Calculated properties

formula; case; functional; remark; result
amorphous InGaZnO4; "Ga atom (with a share of the trapped electrons; neighbours O at 1.88, 1.90, 2.05 and 2.16 Å; nearest metal Zn at 2.91 Å; 1.86 Å from the defect) at an O vacancy (charge 0; the missing O was bonded to 1 In, 1 Ga and 1 Zn; nearest metals Zn at 1.6 Å, Ga at 1.9 Å, In at 1.9 Å, Ga at 2.6 Å and Ga at 3.0 Å)"; r2SCAN; "not checked against measurements; a learned potential made the glass; with the core hole its sign may differ"; "initial-state Ga 1s binding energy relative to the average for gallium in the defect-free film 0.14 eV; Ga 1s BE shift (initial state only, same atom, defective minus pristine) 0.14 eV"
amorphous In-Ga-Zn oxide (In:Ga:Zn = 4:2:3); "Ga atom (bonded to 5 O; 3.68 Å from the defect) at an O vacancy (charge 0; the missing O was bonded to 2 In and 2 Zn; nearest metals In at 1.7 Å, In at 2.2 Å, Zn at 2.2 Å, Zn at 2.6 Å and In at 3.4 Å)"; r2SCAN; "not checked against measurements; a learned potential made the glass; with the core hole its sign may differ"; "initial-state Ga 1s binding energy relative to the average for gallium in the defect-free film 0.11 eV; Ga 1s BE shift (initial state only, same atom, defective minus pristine) 0.10 eV"
amorphous In-Ga oxide (In:Ga = 1:1); "Ga atom (bonded to 4 O; 3.05 Å from the defect) at an O vacancy (charge +2; the missing O was bonded to 2 In and 1 Ga; nearest metals In at 2.1 Å, In at 2.7 Å, Ga at 3.0 Å, Ga at 3.1 Å and Ga at 3.2 Å)"; r2SCAN; "not checked against measurements; a learned potential made the glass; includes a lasting rearrangement of the glass; without the cell's charged background, about 0.2 eV higher per unit of positive charge; with the core hole its sign may differ"; "initial-state Ga 1s binding energy relative to the average for gallium in the defect-free film 0.17 eV; Ga 1s BE shift (initial state only, same atom, defective minus pristine) 0.06 eV"
amorphous Ga-Zn oxide (Ga:Zn = 1:2); "Ga atom (neighbours O at 1.82, 1.84, 1.87 and 1.88 Å; nearest metal Zn at 2.85 Å), defect-free, quenched sample 2"; r2SCAN; "not checked against measurements; a learned potential made the glass"; initial-state Ga 1s binding energy relative to the average for gallium in the defect-free film -0.35 eV
amorphous In-Ga-Zn oxide (In:Ga:Zn = 2:2:1); "Ga atom (bonded to 4 O; 2.51 Å from the defect) at interstitial H (charge -1; as a hydroxyl; nearest metals Ga at 2.5 Å, In at 2.7 Å, Ga at 3.2 Å, In at 3.2 Å and Ga at 3.5 Å)"; r2SCAN; "not checked against measurements; a learned potential made the glass; it may ionize in a larger cell; metals trap two of the electrons, and in HSE06 such forms are almost never as stable as charge +1; includes a lasting rearrangement of the glass; without the cell's charged background, about 0.2 eV higher per unit of positive charge; with the core hole its sign may differ"; "initial-state Ga 1s binding energy relative to the average for gallium in the defect-free film 0.47 eV; Ga 1s BE shift (initial state only, same atom, defective minus pristine) 0.16 eV"
amorphous In-Ga-Zn oxide (In:Ga:Zn = 2:1:2); "Ga atom (bonded to 4 O; to 5 O without the defect; 2.93 Å from the defect) at interstitial H (charge +1; as a hydroxyl; nearest metals In at 2.5 Å, Ga at 2.7 Å, In at 2.7 Å, In at 2.9 Å and Ga at 2.9 Å)"; r2SCAN; "not checked against measurements; a learned potential made the glass; without the cell's charged background, about 0.2 eV higher per unit of positive charge; with the core hole its sign may differ"; "initial-state Ga 1s binding energy relative to the average for gallium in the defect-free film 0.25 eV; Ga 1s BE shift (initial state only, same atom, defective minus pristine) -0.02 eV"
amorphous multicomponent oxide with In, Ga and Zn cations in a mole ratio of 3:1:2; "Ga atom (bonded to 4 O; 3.80 Å from the defect) at an O vacancy holding one H (charge -1; as H on metal; the missing O was bonded to 3 In; nearest metals In at 1.5 Å, In at 2.2 Å, Ga at 2.5 Å, In at 2.7 Å and In at 3.5 Å)"; r2SCAN; "not checked against measurements; a learned potential made the glass; it may ionize in a larger cell; metals trap two of the electrons, and in HSE06 such forms are almost never as stable as charge +1; includes a lasting rearrangement of the glass; without the cell's charged background, about 0.2 eV higher per unit of positive charge; with the core hole its sign may differ"; "initial-state Ga 1s binding energy relative to the average for gallium in the defect-free film -0.31 eV; Ga 1s BE shift (initial state only, same atom, defective minus pristine) -0.06 eV"
amorphous In-Ga mixed oxide with a molar In-to-Ga ratio of 3:1; "Ga atom (bonded to 4 O; 3.26 Å from the defect) at interstitial H (charge +1; as a hydroxyl; nearest metals In at 2.5 Å, In at 2.7 Å, In at 2.7 Å, In at 2.9 Å and In at 3.2 Å)"; r2SCAN; "not checked against measurements; a learned potential made the glass; without the cell's charged background, about 0.2 eV higher per unit of positive charge; with the core hole its sign may differ"; "initial-state Ga 1s binding energy relative to the average for gallium in the defect-free film -0.06 eV; Ga 1s BE shift (initial state only, same atom, defective minus pristine) -0.01 eV"
amorphous multicomponent oxide with In, Ga and Zn cations in a mole ratio of 1:4:1; "Ga atom (bonded to 5 O; 3.18 Å from the defect) at an O vacancy holding two H (charge +2; as one H on metal and a hydroxyl; the missing O was bonded to 3 Ga; nearest metals Ga at 1.8 Å, Ga at 2.4 Å, Ga at 2.8 Å, Ga at 2.9 Å and Ga at 3.1 Å)"; r2SCAN; "not checked against measurements; a learned potential made the glass; without the cell's charged background, about 0.2 eV higher per unit of positive charge; with the core hole its sign may differ"; "initial-state Ga 1s binding energy relative to the average for gallium in the defect-free film 0.20 eV; Ga 1s BE shift (initial state only, same atom, defective minus pristine) 0.12 eV"
amorphous In-Ga mixed oxide with a molar In-to-Ga ratio of 1:2; "Ga atom (neighbours O at 1.81, 1.84, 1.87 and 1.87 Å; nearest metal Ga at 3.10 Å; 3.6 Å from the defect) at an O vacancy (charge +2; the missing O was bonded to 1 In and 2 Ga; nearest metals Ga at 1.8 Å, Ga at 2.2 Å, In at 2.7 Å, Ga at 3.5 Å and Ga at 3.5 Å)"; r2SCAN; "not checked against measurements; a learned potential made the glass; includes a lasting rearrangement of the glass; without the cell's charged background, about 0.2 eV higher per unit of positive charge; with the core hole its sign may differ"; "initial-state Ga 1s binding energy relative to the average for gallium in the defect-free film -0.41 eV; Ga 1s BE shift (initial state only, same atom, defective minus pristine) -0.50 eV"
amorphous In-Ga-Zn oxide (In:Ga:Zn = 2:1:1); "Ga atom (bonded to 4 O; 3.40 Å from the defect) at an O vacancy (charge +2; the missing O was bonded to 2 In and 1 Zn; nearest metals In at 2.5 Å, In at 2.5 Å, Zn at 2.6 Å, Ga at 2.7 Å and Ga at 3.4 Å)"; r2SCAN; "not checked against measurements; a learned potential made the glass; without the cell's charged background, about 0.2 eV higher per unit of positive charge; with the core hole its sign may differ"; "initial-state Ga 1s binding energy relative to the average for gallium in the defect-free film -0.14 eV; Ga 1s BE shift (initial state only, same atom, defective minus pristine) -0.02 eV"
amorphous multicomponent oxide with In, Ga and Zn cations in a mole ratio of 2:1:3; "Ga atom (neighbours O at 1.89, 1.90, 2.02 and 2.02 Å; H at 1.68 Å; nearest metal Zn at 2.72 Å; 1.68 Å from the defect) at interstitial H (charge -1; as H on metal; nearest metals Ga at 1.7 Å, Zn at 2.0 Å, Zn at 2.4 Å, Zn at 2.8 Å and Zn at 3.2 Å)"; r2SCAN; "not checked against measurements; a learned potential made the glass; usually not the lowest form at this charge; without the cell's charged background, about 0.2 eV higher per unit of positive charge; with the core hole its sign may differ"; "initial-state Ga 1s binding energy relative to the average for gallium in the defect-free film -0.23 eV; Ga 1s BE shift (initial state only, same atom, defective minus pristine) -0.14 eV"